Simulation summary

r2SCAN+rVV10 gives ordered Mg0.25Hg0.5Cd0.25S [No. 121] (remark: no self-trapped carrier was found) a hole self-trapping energy of 0.00 eV.
r2SCAN meta-GGA gives stannite-type CZGS (remark: no self-trapped carrier was found) a hole self-trapping energy of 0.00 eV.
r2SCAN meta-GGA gives Na2Al2Si3O10 [No. 43] a hole self-trapping energy of 0.969 eV and an energy of the self-trapped hole level above the valence band maximum of 2.57 eV.
r2SCAN meta-GGA gives Ca5Ta4O15 [P-3c1] a hole self-trapping energy of 0.90 eV and an energy of the self-trapped hole level above the valence band maximum of 2.37 eV.
r2SCAN meta-GGA gives 2H-copper scandium oxide (remark: no self-trapped carrier was found) a hole self-trapping energy of 0.00 eV.
r2SCAN+rVV10 predicts that SrInAlSe4 [No. 125] (remark: no self-trapped carrier was found) has a hole self-trapping energy of 0.00 eV.
r2SCAN meta-GGA predicts that CdAs2 [P43212] (remark: no self-trapped carrier was found) has a hole self-trapping energy of 0.00 eV.
r2SCAN+rVV10 predicts that Ca2Sb2O5 [No. 11] (remark: no self-trapped carrier was found) has a hole self-trapping energy of 0.00 eV.